Calculated properties

When NbMoAs2 in P3m1 is calculated with DFT-PBEsol, the K0 is 186 GPa. We ran PET-OMAD-S (machine-learned potential) on TiNbCuAl3 in R3m and found that its K0 is 129 GPa. When Mg2PdAl in P63/mmc is calculated with DFT-PBEsol, the K0 is 81 GPa. When Au2Al2SSe3 in C2 is calculated with DFT (r2SCAN), the K0 is 32 GPa. We ran PET-MAD-S 1.6 (machine-learned potential) on Al4InP4Sb in I-4 and found that its K0 is 68 GPa. When W3TaRh2 in Fmm2 is calculated with PET-MAD-S 1.6 (machine-learned potential), the K0 is 261 GPa. We ran DFT (LDA) on In4Se3S in R3m and found that its K0 is 31 GPa. When MgAuIn in F-43m is calculated with HISS, the K0 is 71 GPa. When L12 niobium trialuminide is calculated with DFT-PBEsol, the K0 is 130 GPa. We ran DFT-PBEsol on CaRhPtO6 in P312 and found that its K0 is 105 GPa. We ran rVV10 on PtNiO4 in C2/m and found that its K0 is 83 GPa. When MgPbBeSnTe4 in P2/m is calculated with DFT-PBEsol, the K0 is 51 GPa. When SrGeCl6 in Fm-3m is calculated with BEEF-vdW, the K0 is 22 GPa. We ran rigid-ion Morse (force field) on zirconium germanate in Pmn21 and found that its K0 is 270 GPa. As measured, ZrGeO4 (I41/a) has a bulk modulus of 238 GPa. When MgAcSiBr in R-3m is calculated with rVV10, the K0 is 32 GPa. When Co4Ti3Al in Im-3m is calculated with DFT-PBEsol, the K0 is 185 GPa. When NiAu5Sn6 in R-3 is calculated with DFT-PBEsol, the K0 is 94 GPa. When Cu2Pb3GeAs6 in P1 is calculated with MACE-MPA-0 (machine-learned potential), the K0 is 49 GPa. When YGaSe3 in P3m1 is calculated with rev-vdW-DF2, the K0 is 34 GPa. We ran hybrid DFT (HSE06) on Ti2Ni3Pd3 in C222 and found that its K0 is 196 GPa. We ran PET-MAD-S 1.6 (machine-learned potential) on Cs2InSb in Amm2 and found that its K0 is 12 GPa. When Mg4SiGeO8 in P3m1 is calculated with DFT-PBEsol, the K0 is 115 GPa. When Hf2ZrN2 in R-3m is calculated with PET-MAD-S 1.6 (machine-learned potential), the K0 is 181 GPa. When Nb3Mo3NiAl in Pmm2 is calculated with PET-OMat-S (machine-learned potential), the K0 is 186 GPa.